Calculated properties

Formula  Space group  System  Functional  Remark  Result
monoclinic Mg₂Pb₃S₈Sn₃  No. 8  -  DFT-PBEsol  -  formation energy -0.71 eV/atom
tetragonal N₃NbTiZr  No. 107  neutral Nb-on-Zr antisite, 30-atom cell, from the pure elements  r2SCAN+rVV10  doubtful: it includes the strain energy of another functional's geometry  formation energy 1.57 eV